{"compound": "Fe2NiAu", "space_group": "P4mm, #99", "method": "r²SCAN", "distance between the nearest iron and nickel atoms [Å]": 2.43, "first-neighbor distance r(Fe–Fe) [Å]": 2.51, "distance between the nearest nickel and gold atoms [Å]": 2.68}
{"compound": "Pr4MgCo", "space_group": "F-43m, #216", "method": "r²SCAN", "unsigned quadrupole coupling constant (QCC) of Co [MHz]": 39.9, "highest zero-field quadrupole resonance frequency of the Co nuclei [MHz]": 8.55}
{"compound": "CuAlSeS", "space_group": "I212121", "method": "GW (G0W0@r2SCAN)", "Z(VBM)": 0.72, "Z(CBM)": 0.80}
{"compound": "Li2AgAl", "space_group": "F-43m, #216", "method": "r²SCAN", "elastic constant C11 [GPa]": 72.2, "elastic constant C12 [GPa]": 44.6, "elastic constant C44 [GPa]": 51.0}
{"compound": "La2Ir3PdGe4", "space_group": "P-4m2, #115", "method": "r²SCAN", "Pd 4d PDOS per atom integrated over occupied states": 9.2, "mean energy of the filled palladium 4d states measured from the Fermi level [eV]": -3.70, "Ge 4s PDOS per atom integrated over occupied states": 1.4, "mean energy of the filled germanium 4s states measured from the Fermi level [eV]": -9.21, "Ge 4p PDOS per atom integrated over occupied states": 2.8, "mean energy of the filled germanium 4p states measured from the Fermi level [eV]": -3.71}
{"compound": "MnRhIr2", "space_group": "I-4m2, #119", "method": "r²SCAN", "maximum ρλ over the transport axes [×10⁻¹⁶ Ω m²]": 22.0}
{"compound": "RbNa2Mn3(P2O7)2Cl", "space_group": "C2/c, #15", "method": "HSE06", "maximum magnitude of the atomic-sphere moment μ(Mn) [Bohr magnetons]": 4.23}
{"compound": "NiWO4", "space_group": "P2/c, #13", "method": "r2SCAN+U", "effective mass of electrons [mₑ]": 2.70}
{"compound": "SrPd4SnAs2", "space_group": "P4/mmm", "method": "r²SCAN", "real part of the relative permittivity at 633 nm": -6.2, "optical dielectric constant (imaginary part, 633 nm)": 14}
{"compound": "Heusler TmAu2In", "method": "r²SCAN", "reflectance at a wavelength of 450 nm [%]": 58, "reflectance at a wavelength of 550 nm [%]": 79, "reflectance at a wavelength of 633 nm [%]": 82, "reflectance at a wavelength of 650 nm [%]": 83}
{"compound": "Ti2Ni9Ge", "space_group": "P4/mmm", "method": "r²SCAN", "Fermi-level DOS projected onto Ti 3d orbitals (per eV per Ti atom)": 0.15, "Fermi-level DOS projected onto Ni 3d orbitals (per eV per Ni atom)": 0.16, "Fermi-level DOS projected onto Ge 4s orbitals (per eV per Ge atom)": 0.012, "Fermi-level DOS projected onto Ge 4p orbitals (per eV per Ge atom)": 0.28}
{"compound": "U3O8", "space_group": "Cmmm, #65", "method": "r2SCAN+U", "average Bader charge of U [e]": 2.99, "average Bader charge of O [e]": -1.12}
{"compound": "BiMgIn2O6", "space_group": "R3", "method": "r²SCAN", "energy above the convex hull [meV atom⁻¹]": 82, "cohesive energy [eV per atom]": 4.36, "volumetric mass density [g/cm^3]": 7.24, "formation enthalpy with spin-orbit coupling [eV per atom]": -1.723}
{"compound": "SmPdAl", "space_group": "Pnma", "method": "r²SCAN", "density of electronic states at εF [per eV per atom]": 0.47}
{"compound": "BaMg2Ag2Sn2", "space_group": "R-3m", "method": "r²SCAN", "mean Ba Bader volume [Å3]": 30.6, "mean Mg Bader volume [Å3]": 7.1, "mean Ag Bader volume [Å3]": 28.0, "mean Sn Bader volume [Å3]": 39.4}
{"compound": "Sr2Zn3", "space_group": "Cmcm, #63", "method": "r²SCAN", "modulus of elasticity in shear [GPa]": 11.6, "Young modulus [GPa]": 30.9, "ν": 0.33, "volumetric mass density [g/cm^3]": 4.45, "bulk modulus under hydrostatic loading [GPa]": 30.1, "elastic anisotropy index Aᵁ": 0.88}
{"compound": "RbBCl3", "space_group": "Pnnm, #58", "method": "r2SCAN+rVV10", "effective mass of electrons [mₑ]": 0.77}
{"compound": "Sr2Pd3Bi3", "space_group": "Immm, #71", "method": "r2SCAN+rVV10", "reflectance at a wavelength of 450 nm [%]": 47, "reflectance at a wavelength of 550 nm [%]": 43, "reflectance at a wavelength of 633 nm [%]": 46, "reflectance at a wavelength of 650 nm [%]": 46}
{"compound": "Sr6Te3SeS2", "space_group": "C2/m, #12", "method": "r2SCAN+rVV10", "distance between the nearest strontium and sulfur atoms [Å]": 3.08, "distance between the nearest strontium and selenium atoms [Å]": 3.14, "distance between the nearest strontium and tellurium atoms [Å]": 3.25}
{"compound": "K4Au2BiSb", "space_group": "Amm2", "method": "r2SCAN+rVV10", "elastic constant C11 [GPa]": 27.7, "elastic constant C12 [GPa]": 5.2, "elastic constant C13 [GPa]": 21.6, "elastic constant C22 [GPa]": 40.2, "elastic constant C23 [GPa]": 12.1, "elastic constant C33 [GPa]": 42.0}
{"compound": "YbRhIn", "space_group": "Pnma, #62", "method": "r²SCAN", "unscreened plasma frequency [eV]": 3.13, "root-mean-square Fermi velocity [×10⁵ m/s]": 2.92, "product of electrical resistivity ρ and carrier mean free path λ [×10⁻¹⁶ Ω m²]": 15.8, "smallest intraband plasma frequency [eV]": 2.79, "maximum plasma frequency [eV]": 3.55, "ρλ product along the best axis [×10⁻¹⁶ Ω m²]": 12.1}
{"compound": "EuCd2As2", "space_group": "P-3m1, #164", "method": "r2SCAN+rVV10", "density of electronic states at εF [per eV per atom]": 0.040}
{"compound": "BiMgTi(PO4)3", "space_group": "R3c", "method": "r²SCAN", "average Bader charge of Bi [e]": 2.12, "average Bader charge of Mg [e]": 1.79, "average Bader charge of Ti [e]": 2.42, "average Bader charge of P [e]": 3.88, "average Bader charge of O [e]": -1.50}
{"compound": "FeRh5Zn2", "space_group": "I4/mmm", "method": "r²SCAN", "volume per atom [A^3/atom]": 13.4}